DFT results

Compound  Case  Theory  Remark  Result
H interstitial at Si3N4/polar GaN interfaces  a-Si3N4/GaN(0001) (Ga face) interface 1, 5.0 Å into the a-Si3N4, 1 N bonded at q = +1, 1 Si bonded at q = -1  TASK  one site in one model; a metastable level in HSE06; the same calculation in HSE06 missed its lab check  thermodynamic charge-state transition energy (0/-1) from the valence band top of GaN 0.88 eV
near-interface O_i at the GaN(0001)/Al2SiO5 interface  1.3 Å into the GaN from interface 2, the N face, (000-1), of GaN against Al2SiO5, bonded to 4 Ga at charge +2, bonded to 3 Ga at charge -2  r²SCAN  one site in one model; a metastable level in HSE06; includes a wider rearrangement of the stack; the defect moves or rebonds away from this site; its depth differs with its charge; the same calculation in HSE06 missed its lab check  thermodynamic charge-state transition energy (+2/+1) from the valence band top of GaN 1.14 eV
Mg_Ga defect near the interface of SiO2 with the polar faces of GaN  3.5 Å into the GaN from its (0001) gallium-face interface with SiO2 (interface 1)  HISS  one site in one model; the same calculation in HSE06 missed its lab check  thermodynamic charge-state transition energy (0/-1) from the valence band top of GaN 0.35 eV
a Ga vacancy near the interface of HfO2 on GaN(0001)  1.6 Å into the GaN from interface 2, the N face, (000-1), of GaN against HfO2, at a site bonded to 4 N  r²SCAN  one site in one model; one charge is only metastable; includes a wider rearrangement of the stack; not converged with the cell's size; the same calculation in HSE06 missed its lab check  thermodynamic charge-state transition energy (-1/-2) from the valence band top of GaN 2.42 eV
Al vacancy near the heterointerface of Al0.25Ga0.75N grown pseudomorphically on GaN(0001)  interface 1 (Ga-polar (0001) GaN vs Al0.25Ga0.75N), 1.6 Å into Al0.25Ga0.75N, 4 N nearest neighbours  HISS  one site in one model; the same calculation in HSE06 missed its lab check  thermodynamic charge-state transition energy (0/-1) from the valence band top of GaN 1.71 eV; thermodynamic charge-state transition energy (-1/-2) from the valence band top of GaN 2.22 eV; thermodynamic charge-state transition energy (-2/-3) from the valence band top of GaN 2.60 eV
(V_O + H) near the interface of GaN(0001) with overlying Al2O3  GaN(0001)/a-Al2O3, Ga face, interface 1, distance 4.8 Å into a-Al2O3  HISS  one site in one model; includes a wider rearrangement of the stack; the same calculation in HSE06 missed its lab check  thermodynamic charge-state transition energy (+1/-1) from the valence band top of GaN 3.91 eV